DFT results

| formula | symmetry | system | functional | plasma frequency of the Drude term [eV] |
|---|---|---|---|---|
| tetragonal Ag3In8Ga | I4/mmm | - | r2SCAN, from the optical spectrum | 6.68 |
| PtAuGa4 | P4/mmm | - | r2SCAN, from the optical spectrum | 7.66 |
| Sr3FeWMoO9 | P4mm | wavelength: 555, thickness: 200 | r2SCAN, from the optical spectrum | 2.55 |
| Mg2InGa4 | I4/mmm | - | r2SCAN, from the optical spectrum | 4.80 |